Relaxed structures from a DFT study of P on Si's site at the Si core of the 90° Shockley partial in SiC (F-43m)

They can include metastable forms and reference structures, such as a clean host or a free molecule. Learned potentials proposed many of the starting structures, and made any amorphous part.

The defect in the dipole's cell (C288PSi287, charge +1), relaxed in r2SCAN:
576
Lattice="15.0888 -15.1411 0.0158 16.9147 15.1411 -0.0209 0 0 12.3218" pbc="T T T"
Si 17.455 -12.283 0.011
C 12.054 -10.414 0.01
Si 13.836 -9.778 0.009
C 8.443 -7.88 0.017
C 13.823 -7.882 0.007
Si 15.608 -7.254 0.006
C 15.645 -5.363 0.006
C 20.928 -5.382 0.005
Si 22.701 -4.786 0.022
Si 6.602 -4.696 0.013
Si 17.433 -4.734 0.003
C 22.754 -2.901 0.024
C 27.846 -2.918 0.007
C 6.531 -2.794 0.006
C 12.195 -2.823 0.001
C 17.539 -2.845 0.001
Si 2.875 -2.198 0.012
Si 14.037 -2.198 0.003
C 2.624 -0.308 0.029
C 14.292 -0.314 0.005
Si 0.811 0.322 0.002
Si 6.035 0.375 0.013
C 16.277 2.211 -0.002
C 27.268 2.158 0.005
Si 18.081 2.843 -0.005
Si 29.043 2.83 -0.007
Si 12.827 2.899 0.001
C 18.153 4.734 0.001
C 23.549 4.683 0.029
C 12.865 4.762 0.005
Si 25.351 5.33 0.005
Si 14.63 5.378 0.002
Si 19.95 5.355 0.005
C 9.339 7.238 -0.004
C 14.635 7.254 0.005
C 19.967 7.255 0.002
Si 11.104 7.851 0.019
Si 16.4 7.888 0
Si 21.756 7.887 0.007
C 11.081 9.713 0.047
C 16.363 9.775 -0.004
C 21.733 9.793 -0.004
Si 12.827 10.355 0.005
Si 18.127 10.408 -0.007
C 18.032 12.299 -0.015
Si 14.471 12.907 -0.018
Si 10.922 0.496 0.138
Si 23.544 2.756 0.065
Si 24.524 -2.324 0.17
C 25.057 -0.5 0.606
Si 8.822 0.511 1.157
C 26.591 -0.494 1.316
C 9.407 -2.725 1.444
C 13.053 -12.935 1.546
Si 14.813 -12.295 1.55
C 14.738 -10.406 1.548
C 20.03 -10.366 1.528
Si 16.505 -9.77 1.547
C 11.13 -7.885 1.547
C 16.492 -7.885 1.545
C 21.777 -7.885 1.534
Si 12.93 -7.254 1.548
Si 23.547 -7.293 1.549
Si 18.261 -7.25 1.543
C 12.966 -5.351 1.548
C 18.293 -5.369 1.543
C 7.55 -5.295 1.548
Si 20.068 -4.753 1.545
Si 9.366 -4.663 1.507
Si 14.773 -4.73 1.547
C 20.15 -2.87 1.54
C 14.879 -2.836 1.549
Si 11.341 -2.152 1.527
Si 16.698 -2.204 1.54
C 22.172 -0.382 1.489
C 16.934 -0.318 1.528
Si 18.762 0.311 1.499
Si 30.174 0.312 1.51
C 3.26 2.229 1.532
C 13.646 2.219 1.541
C 18.96 2.199 1.529
C 8.447 2.317 1.459
Si 20.795 2.804 1.534
Si 4.975 2.909 1.52
Si 10.202 2.95 1.525
Si 15.426 2.851 1.541
C 15.494 4.737 1.542
C 20.846 4.71 1.543
C 26.244 4.667 1.539
C 10.219 4.794 1.537
Si 6.696 5.402 1.506
Si 11.99 5.382 1.545
Si 17.275 5.368 1.541
C 17.29 7.26 1.541
C 22.667 7.253 1.549
Si 13.748 7.873 1.547
Si 19.071 7.891 1.541
C 13.714 9.749 1.548
C 19.042 9.788 1.536
Si 15.463 10.395 1.536
Si 20.821 10.43 1.536
C 15.372 12.281 1.524
Si 17.109 12.93 1.523
C 16.891 14.821 1.517
Si 11.131 -9.804 1.552
Si 7.544 -7.233 1.559
C 23.543 -5.447 1.558
Si 25.292 -4.838 1.625
C 3.828 -2.812 1.555
Si 21.925 -2.272 1.554
Si 26.966 -2.329 1.555
Si 5.612 -2.148 1.571
C 5.354 -0.258 1.609
C 11.754 -0.299 1.591
Si 3.481 0.346 1.562
Si 13.502 0.329 1.561
Si 26.269 2.727 1.552
Si 22.654 5.328 1.568
C 11.988 7.242 1.556
C 25.264 -2.996 1.715
C 24.384 2.108 1.657
Si 23.92 0.232 1.869
C 9.083 -0.278 2.88
Si 8.595 -2.107 3.02
C 29.281 -0.336 3.011
Si 21.341 0.268 3.019
Si 27.402 0.265 2.963
Si 7.576 2.95 3.013
C 7.58 4.801 3.038
C 15.715 -12.926 3.088
Si 17.461 -12.285 3.092
C 12.05 -10.42 3.089
C 17.395 -10.402 3.086
Si 13.834 -9.782 3.088
Si 19.148 -9.758 3.08
C 8.442 -7.882 3.097
C 13.823 -7.886 3.087
C 19.132 -7.888 3.082
Si 15.608 -7.256 3.085
Si 20.896 -7.274 3.078
Si 10.236 -7.23 3.084
C 15.646 -5.366 3.085
C 20.905 -5.418 3.084
C 10.256 -5.298 3.071
Si 22.671 -4.846 3.091
Si 12.081 -4.704 3.088
Si 17.432 -4.735 3.083
Si 6.651 -4.641 3.095
C 22.677 -3.02 3.089
C 27.849 -2.903 3.102
C 12.162 -2.804 3.098
C 17.535 -2.848 3.081
C 6.646 -2.67 3.093
Si 2.867 -2.2 3.089
Si 14.025 -2.191 3.092
Si 19.327 -2.224 3.078
C 2.629 -0.307 3.085
C 14.292 -0.308 3.114
C 19.545 -0.336 3.057
Si 0.823 0.324 3.069
Si 10.862 0.348 3.09
Si 16.104 0.324 3.087
C 11.012 2.237 3.058
C 16.283 2.211 3.079
C 21.658 2.157 3.097
C 27.244 2.164 3.065
C 5.822 2.351 3.066
Si 18.087 2.841 3.074
Si 29.032 2.82 3.06
Si 12.79 2.856 3.076
C 12.845 4.735 3.083
C 18.158 4.735 3.078
C 23.546 4.682 3.129
Si 25.352 5.328 3.087
Si 9.343 5.401 3.073
Si 14.619 5.364 3.082
Si 19.956 5.357 3.083
C 14.629 7.244 3.085
C 9.339 7.252 3.081
C 19.976 7.264 3.08
Si 11.108 7.848 3.102
Si 16.396 7.882 3.081
Si 21.771 7.903 3.085
C 11.092 9.699 3.129
C 16.36 9.77 3.076
C 21.762 9.829 3.076
Si 12.828 10.359 3.094
Si 18.124 10.406 3.074
C 18.027 12.296 3.064
Si 14.466 12.917 3.056
Si 6.014 0.503 3.217
Si 23.533 2.757 3.186
Si 24.358 -2.348 3.267
C 23.845 -0.514 3.732
Si 8.106 0.514 4.245
C 22.305 -0.503 4.405
C 26.735 -0.38 4.548
C 8.439 2.322 4.544
C 13.039 -12.938 4.622
Si 14.807 -12.3 4.627
C 14.735 -10.409 4.628
C 20.03 -10.363 4.629
Si 11.148 -9.78 4.63
Si 16.503 -9.773 4.627
C 11.139 -7.869 4.624
C 16.489 -7.888 4.626
C 21.779 -7.88 4.619
Si 18.259 -7.255 4.622
Si 23.548 -7.282 4.636
Si 7.543 -7.233 4.637
Si 12.935 -7.248 4.625
C 12.971 -5.35 4.623
C 18.288 -5.377 4.624
C 23.545 -5.429 4.644
C 7.549 -5.3 4.634
Si 20.062 -4.767 4.622
Si 9.362 -4.663 4.623
Si 14.776 -4.73 4.625
C 20.136 -2.894 4.621
C 3.808 -2.832 4.624
C 14.884 -2.841 4.625
C 9.399 -2.731 4.619
Si 21.908 -2.329 4.611
Si 26.96 -2.272 4.632
Si 16.699 -2.205 4.622
Si 5.573 -2.148 4.628
C 16.935 -0.319 4.623
Si 3.418 0.336 4.645
Si 13.433 0.341 4.649
Si 18.741 0.315 4.604
Si 30.154 0.31 4.57
C 3.254 2.229 4.621
C 13.632 2.221 4.621
C 18.947 2.204 4.617
Si 15.422 2.847 4.617
Si 20.775 2.819 4.621
Si 26.339 2.807 4.637
Si 4.975 2.912 4.617
Si 10.195 2.904 4.596
C 15.491 4.734 4.621
C 20.839 4.72 4.627
C 26.279 4.713 4.622
C 10.216 4.767 4.608
Si 22.647 5.34 4.649
Si 6.697 5.404 4.59
Si 11.985 5.372 4.625
Si 17.274 5.365 4.619
C 11.987 7.235 4.638
C 17.289 7.255 4.62
C 22.664 7.26 4.631
Si 13.748 7.868 4.627
Si 19.069 7.885 4.62
C 13.717 9.742 4.627
C 19.037 9.78 4.614
Si 15.463 10.396 4.616
Si 20.814 10.419 4.614
C 15.371 12.286 4.602
Si 17.111 12.931 4.602
C 16.894 14.824 4.584
Si 25.302 -4.826 4.683
C 25.279 -2.975 4.74
Si 11.292 -2.155 4.652
C 5.163 -0.283 4.681
C 11.561 -0.269 4.699
C 24.558 2.142 4.741
Si 24.989 0.259 4.954
C 7.826 -0.279 5.957
Si 21.514 0.259 6.048
Si 8.319 -2.134 6.092
C 19.633 -0.339 6.103
C 29.362 -0.339 6.126
Si 27.567 0.264 6.081
C 21.69 2.158 6.138
C 5.875 2.257 6.141
Si 7.585 2.941 6.091
C 7.579 4.792 6.125
Si 9.345 5.391 6.145
C 18.032 12.299 6.146
Si 14.471 12.908 6.143
C 15.71 -12.926 6.171
Si 17.456 -12.283 6.17
C 12.054 -10.413 6.171
C 17.395 -10.398 6.168
Si 13.836 -9.778 6.17
Si 19.147 -9.742 6.161
C 8.442 -7.879 6.178
C 13.823 -7.882 6.167
C 19.138 -7.871 6.164
Si 15.608 -7.254 6.166
Si 20.907 -7.254 6.16
Si 10.24 -7.238 6.166
C 15.645 -5.363 6.166
C 20.928 -5.382 6.166
C 10.269 -5.32 6.154
Si 22.701 -4.786 6.183
Si 6.6 -4.696 6.172
Si 12.09 -4.715 6.163
Si 17.433 -4.734 6.164
C 22.754 -2.901 6.185
C 27.846 -2.917 6.168
C 6.527 -2.801 6.168
C 12.191 -2.822 6.163
C 17.539 -2.845 6.162
Si 2.875 -2.197 6.171
Si 14.033 -2.198 6.165
Si 19.338 -2.221 6.153
C 2.622 -0.308 6.194
C 14.283 -0.314 6.168
Si 0.81 0.323 6.165
Si 16.09 0.323 6.154
Si 6.053 0.365 6.17
C 16.275 2.211 6.159
C 27.268 2.159 6.166
C 11.067 2.343 6.154
Si 18.079 2.843 6.156
Si 23.544 2.756 6.226
Si 29.043 2.83 6.154
Si 12.824 2.899 6.16
C 18.152 4.733 6.162
C 23.549 4.683 6.19
C 12.865 4.763 6.166
Si 25.351 5.331 6.166
Si 14.63 5.378 6.163
Si 19.95 5.354 6.166
C 9.341 7.242 6.157
C 14.636 7.255 6.167
C 19.966 7.254 6.163
Si 11.105 7.853 6.179
Si 16.401 7.888 6.161
Si 21.755 7.887 6.168
C 11.082 9.714 6.208
C 16.364 9.775 6.157
C 21.732 9.791 6.158
Si 12.828 10.356 6.166
Si 18.127 10.408 6.154
Si 24.524 -2.324 6.331
Si 10.909 0.5 6.305
C 25.057 -0.5 6.767
Si 8.8 0.521 7.319
C 26.592 -0.493 7.477
C 9.406 -2.708 7.62
C 8.446 2.329 7.62
C 13.053 -12.934 7.707
Si 14.813 -12.294 7.71
C 14.738 -10.405 7.709
C 20.033 -10.37 7.692
Si 11.131 -9.803 7.712
Si 16.504 -9.77 7.707
C 11.13 -7.884 7.708
C 16.492 -7.884 7.706
C 21.777 -7.883 7.698
Si 12.93 -7.254 7.709
Si 23.547 -7.292 7.71
Si 7.545 -7.232 7.72
Si 18.261 -7.25 7.704
C 12.966 -5.352 7.709
C 18.293 -5.369 7.704
C 23.543 -5.447 7.72
C 7.55 -5.293 7.71
Si 20.068 -4.753 7.706
Si 9.366 -4.656 7.674
Si 14.773 -4.73 7.707
C 20.15 -2.87 7.701
C 3.828 -2.811 7.716
C 14.879 -2.837 7.709
Si 21.925 -2.272 7.714
Si 26.966 -2.329 7.716
Si 5.612 -2.151 7.728
Si 11.341 -2.155 7.691
Si 16.698 -2.205 7.7
C 22.172 -0.382 7.65
C 16.934 -0.318 7.687
Si 3.476 0.348 7.726
Si 13.495 0.328 7.725
Si 18.761 0.311 7.659
Si 30.173 0.312 7.672
C 3.263 2.23 7.695
C 13.643 2.218 7.703
C 18.959 2.199 7.689
Si 26.269 2.727 7.713
Si 15.425 2.85 7.702
Si 20.795 2.804 7.694
Si 4.982 2.904 7.67
Si 10.202 2.953 7.681
C 15.493 4.736 7.703
C 20.846 4.71 7.704
C 26.244 4.668 7.7
C 10.219 4.797 7.698
Si 22.654 5.328 7.728
Si 6.696 5.405 7.663
Si 11.991 5.383 7.704
Si 17.275 5.368 7.702
C 11.989 7.243 7.717
C 17.29 7.259 7.702
C 22.667 7.254 7.71
Si 13.748 7.874 7.708
Si 19.071 7.89 7.701
C 13.714 9.749 7.709
C 19.042 9.788 7.697
Si 15.463 10.395 7.697
Si 20.821 10.429 7.696
C 15.372 12.281 7.685
Si 17.109 12.93 7.684
C 16.889 14.821 7.679
Si 25.293 -4.838 7.786
C 5.362 -0.257 7.782
C 11.739 -0.301 7.761
C 24.384 2.108 7.817
C 25.264 -2.995 7.876
Si 23.92 0.232 8.03
C 9.042 -0.24 9.104
Si 27.401 0.265 9.124
C 15.716 -12.926 9.249
C 12.05 -10.421 9.249
C 17.395 -10.401 9.247
Si 13.833 -9.782 9.248
Si 19.146 -9.757 9.24
C 13.824 -7.886 9.247
C 19.132 -7.888 9.243
Si 15.608 -7.256 9.246
Si 20.895 -7.272 9.24
Si 10.236 -7.232 9.245
C 15.646 -5.366 9.245
C 20.904 -5.417 9.246
C 10.257 -5.3 9.232
Si 12.084 -4.706 9.249
Si 17.433 -4.735 9.244
C 17.536 -2.848 9.241
Si 2.866 -2.2 9.249
Si 19.327 -2.224 9.238
Si 8.58 -2.115 9.193
C 2.626 -0.307 9.247
C 19.546 -0.335 9.217
C 29.279 -0.336 9.172
Si 0.82 0.324 9.23
Si 16.106 0.324 9.247
Si 21.341 0.268 9.179
C 11.011 2.238 9.219
C 16.283 2.211 9.239
C 27.244 2.164 9.226
C 5.834 2.343 9.23
Si 18.087 2.841 9.234
Si 29.032 2.82 9.221
Si 12.794 2.857 9.237
Si 7.575 2.964 9.15
C 12.844 4.734 9.244
C 18.158 4.735 9.239
C 7.581 4.802 9.204
Si 25.352 5.327 9.248
Si 9.345 5.402 9.231
Si 14.619 5.363 9.243
Si 19.956 5.357 9.243
C 14.628 7.244 9.246
C 9.338 7.251 9.243
C 19.977 7.264 9.241
Si 16.396 7.882 9.242
Si 21.771 7.903 9.246
C 16.36 9.77 9.238
C 21.762 9.83 9.237
Si 18.124 10.406 9.235
C 18.027 12.296 9.225
Si 14.465 12.916 9.217
Si 17.461 -12.283 9.252
C 8.442 -7.882 9.258
Si 22.67 -4.845 9.253
Si 6.651 -4.646 9.256
C 22.677 -3.02 9.25
C 27.849 -2.904 9.263
C 12.166 -2.807 9.258
C 6.644 -2.67 9.256
Si 14.028 -2.193 9.253
C 14.294 -0.309 9.273
Si 10.868 0.357 9.264
C 21.658 2.157 9.257
Si 23.533 2.757 9.347
C 23.546 4.682 9.29
Si 11.108 7.847 9.262
C 11.091 9.698 9.29
Si 12.827 10.358 9.255
Si 24.358 -2.348 9.428
Si 5.982 0.512 9.38
C 23.845 -0.514 9.893
P 8.075 0.534 10.41
C 22.305 -0.502 10.566
C 26.734 -0.381 10.709
Si 30.152 0.309 10.731
C 8.425 2.278 10.693
C 16.891 14.824 10.744
C 13.039 -12.938 10.783
Si 14.807 -12.3 10.788
C 14.734 -10.409 10.789
C 20.029 -10.363 10.788
Si 11.149 -9.781 10.79
Si 16.502 -9.773 10.788
C 11.14 -7.872 10.784
C 16.489 -7.887 10.787
C 21.778 -7.881 10.781
Si 18.258 -7.254 10.783
Si 23.547 -7.282 10.798
Si 7.543 -7.235 10.799
Si 12.936 -7.249 10.786
C 12.972 -5.352 10.784
C 18.288 -5.376 10.785
C 23.545 -5.43 10.805
C 7.55 -5.3 10.795
Si 20.061 -4.766 10.784
Si 25.301 -4.826 10.845
Si 9.366 -4.67 10.784
Si 14.777 -4.731 10.785
C 20.136 -2.893 10.782
C 3.809 -2.831 10.785
C 14.886 -2.841 10.786
C 9.404 -2.734 10.776
Si 21.908 -2.329 10.772
Si 26.96 -2.272 10.793
Si 5.574 -2.154 10.79
Si 11.302 -2.158 10.812
Si 16.701 -2.205 10.783
C 5.176 -0.281 10.834
C 16.938 -0.319 10.782
Si 3.414 0.338 10.803
Si 13.442 0.34 10.81
Si 18.743 0.315 10.764
C 3.256 2.23 10.78
C 13.634 2.221 10.782
C 18.948 2.205 10.778
Si 15.425 2.847 10.778
Si 20.775 2.819 10.782
Si 26.339 2.807 10.798
Si 4.973 2.918 10.782
Si 10.206 2.893 10.76
C 15.492 4.734 10.782
C 20.839 4.72 10.788
C 26.279 4.712 10.783
C 10.205 4.754 10.769
Si 22.647 5.34 10.81
Si 6.695 5.405 10.753
Si 11.983 5.366 10.787
Si 17.275 5.365 10.78
C 11.983 7.23 10.799
C 17.289 7.256 10.781
C 22.664 7.26 10.792
Si 13.747 7.865 10.788
Si 19.07 7.886 10.781
C 13.715 9.739 10.788
C 19.038 9.781 10.775
Si 15.462 10.395 10.777
Si 20.814 10.419 10.775
C 15.37 12.285 10.763
Si 17.11 12.931 10.763
C 25.279 -2.975 10.901
C 11.573 -0.271 10.856
C 24.557 2.142 10.902
Si 24.988 0.259 11.115
C 7.832 -0.256 12.055
Si 8.328 -2.151 12.242
Si 21.514 0.259 12.21
Si 27.567 0.263 12.242
C 15.71 -12.927 12.33
C 17.395 -10.397 12.328
Si 19.145 -9.74 12.323
C 19.137 -7.87 12.323
Si 20.906 -7.253 12.322
Si 10.241 -7.242 12.326
C 10.272 -5.326 12.312
Si 12.092 -4.717 12.324
Si 19.338 -2.221 12.314
C 19.633 -0.338 12.264
C 29.362 -0.339 12.287
Si 16.095 0.323 12.314
C 21.69 2.158 12.299
C 5.867 2.26 12.304
C 11.07 2.341 12.314
Si 7.575 2.933 12.271
C 7.58 4.781 12.28
Si 9.344 5.386 12.309
